Calculated properties

We ran r2SCAN meta-GGA on orthorhombic CaNaSb [Pnma] and found that its density is 3.24 g/cm³, its energy above competing phases is 35 meV/atom and its cohesive energy is 2.83 eV/atom.
When tetragonal Ag<sub>7</sub>RbS<sub>4</sub> [P4/n] is calculated with r2SCAN meta-GGA, the density is 6.25 g/cm³, the energy above competing phases is 18 meV/atom and the cohesive energy is 3.04 eV/atom.
We ran r2SCAN meta-GGA on YReB4 [Pbam] and found that its density is 8.51 g/cm³, its energy above competing phases is -17 meV/atom, its cohesive energy is 6.71 eV/atom and its states at Fermi level is 0.26 per eV per atom.
We ran r2SCAN meta-GGA on orthorhombic Ca<sub>2</sub>CdO<sub>4</sub>Sr [Cmmm] and found that its density is 4.97 g/cm³, its energy above competing phases is 30 meV/atom and its cohesive energy is 4.94 eV/atom.
When trigonal CdTc2O7S [P3m1] is calculated with r2SCAN meta-GGA, the density is 3.49 g/cm³, the energy above competing phases is 262 meV/atom and the cohesive energy is 4.62 eV/atom.
When orthorhombic AuNa<sub>2</sub>P [Cmcm] is calculated with r2SCAN meta-GGA, the density is 5.28 g/cm³.
When orthorhombic S<sub>2</sub>SnZn [Pnma] is calculated with r2SCAN meta-GGA, the density is 4.40 g/cm³ and the cohesive energy is 3.36 eV/atom.
Measurements on CaMoO4 (I41/a) find a density of 4255 kg/m³, or 4.255 g/cm³ (tetragonal 4/m, single crystal). When powellite (calcium molybdenum oxide) is calculated with r2SCAN+rVV10, the density is 4.34 g/cm³, the energy above competing phases is -207 meV/atom and the cohesive energy is 6.06 eV/atom.
When triclinic As<sub>2</sub>F<sub>8</sub>Hg<sub>3</sub>O<sub>2</sub> [P-1] (nonmagnetic calculation) is calculated with r2SCAN+rVV10, the density is 7.10 g/cm³ and the cohesive energy is 3.17 eV/atom.
We ran rev-vdW-DF2 on rhombohedral As<sub>2</sub>BaSn<sub>2</sub> [R-3m] and found that its density is 5.85 g/cm³ and its states at Fermi level is 0.017 per eV per atom.
When B2 LuPd is calculated with r2SCAN meta-GGA, the density is 11.65 g/cm³, the cohesive energy is 5.14 eV/atom and the states at Fermi level is 0.539 per eV per atom.
When hexagonal Br<sub>3</sub>ClGe [P6<sub>3</sub>mc] is calculated with rev-vdW-DF2, the density is 3.44 g/cm³ and the energy above competing phases is 17 meV/atom.
When rhombohedral Cu<sub>3</sub>Ho<sub>5</sub>Ru<sub>2</sub> [R-3m] is calculated with r2SCAN meta-GGA, the density is 10.32 g/cm³, the energy above competing phases is 9 meV/atom and the states at Fermi level is 0.48 per eV per atom.
We ran r2SCAN+D4 on rhombohedral Br<sub>6</sub>OSi<sub>2</sub> [R-3] and found that its density is 2.99 g/cm³ and its energy above competing phases is 40 meV/atom.
We ran r2SCAN meta-GGA on trigonal CuH<sub>2</sub>Rh [P3m1] and found that its density is 8.54 g/cm³, its energy above competing phases is 54 meV/atom, its cohesive energy is 3.47 eV/atom and its states at Fermi level is 0.28 per eV per atom.
We ran r2SCAN+rVV10 on MgInBr3 [R-3] and found that its density is 3.99 g/cm³, its energy above competing phases is 63 meV/atom and its cohesive energy is 3.04 eV/atom.
When cubic Rb2LiTlF6 [Fm-3m] is calculated with r2SCAN meta-GGA, the density is 5.38 g/cm³, the energy above competing phases is -1 meV/atom and the cohesive energy is 3.74 eV/atom.
When orthorhombic AsIr [Pnma] is calculated with r2SCAN meta-GGA, the density is 13.86 g/cm³, the energy above competing phases is 231 meV/atom, the cohesive energy is 5.18 eV/atom and the states at Fermi level is 0.43 per eV per atom.
When hexagonal HgRbSb [P6<sub>3</sub>/mmc] is calculated with optB86b-vdW, the density is 6.16 g/cm³, the energy above competing phases is -39 meV/atom and the states at Fermi level is 0.04 per eV per atom.
Measurements on BaO2 (I4/mmm) find a density of 5.43 g/cm³ (tetragonal). We ran r2SCAN meta-GGA on tetragonal barium dioxide and found that its density is 5.65 g/cm³, its energy above competing phases is -208 meV/atom and its cohesive energy is 4.66 eV/atom.
We ran r2SCAN+rVV10 on tetragonal CaHPbTl<sub>5</sub> [P4/nmm] and found that its density is 10.06 g/cm³, its energy above competing phases is 30 meV/atom, its cohesive energy is 2.63 eV/atom and its states at Fermi level is 0.29 per eV per atom.
When orthorhombic IrLaRu<sub>2</sub>Si<sub>2</sub> [Cmmm] is calculated with r2SCAN meta-GGA, the density is 9.78 g/cm³, the cohesive energy is 6.31 eV/atom and the states at Fermi level is 0.495 per eV per atom.
We ran r2SCAN+U on monoclinic CuFe<sub>3</sub>O<sub>6</sub> [C2/m] and found that its density is 5.06 g/cm³, its energy above competing phases is 183 meV/atom and its states at Fermi level is 0.03 per eV per atom.
When Na2PtCl4 [P4/m] is calculated with r2SCAN meta-GGA, the density is 3.70 g/cm³.